DFT results

Calculations on the (11-20) hexagonal SiSn surface (P6_3mc) (4.2 Å layer with hydrogen surface passivation) with r2SCAN yield a distance between the film's outermost nuclei other than H of 2.074 Å and a shortest distance between two atoms other than H of 2.578 Å.

Calculations on the (0001) hexagonal SiGe surface (P-6m2) (19.3 Å layer with hydrogen surface passivation) with r2SCAN yield a distance between the film's outermost nuclei other than H of 16.83 Å and a shortest distance between two atoms other than H of 2.364 Å.

With r2SCAN, we obtain for the (001) surface of SnGe (Pmma) (6.2 Å film, hydrogen-capped) a distance between the film's outermost nuclei other than H of 4.346 Å and a shortest distance between two atoms other than H of 2.543 Å.

With r2SCAN, we obtain for the (1 1 1) face of cubic C (carbon) (Fd-3m) (8.2 Å layer with hydrogen surface passivation) a distance between the film's outermost nuclei other than H of 6.645 Å and a shortest distance between two atoms other than H of 1.534 Å.